{"compound": "bare Si(100), with buckled dimers (p(2×2)) versus amorphous Si2N2O with 1.7 NH2, 3.4 OH and 3.4 NH per nm²", "system": "initial uptake of SiCl4 with no inhibitor, precursor at 10 Pa", "method": "transition-state theory on optB88-vdW//r2SCAN+rVV10 (no better than guessing on published processes)", "remark": "r2SCAN+rVV10 missed its lab check on sticking probabilities; first steps on ideal surfaces, not a film's selectivity; one patch of a glass that a learned potential made; the slab has a lower form; this approach missed its lab check on selectivity; uptake on bare Si may be too low", "base-10 logarithm of the relative uptake rate on bare silicon versus Si2N2O at 400 °C": 2.4, "base-10 logarithm of the relative uptake rate on bare silicon versus Si2N2O at 500 °C": 2.2, "base-10 logarithm of the relative uptake rate on bare silicon versus Si2N2O at 600 °C": 1.3}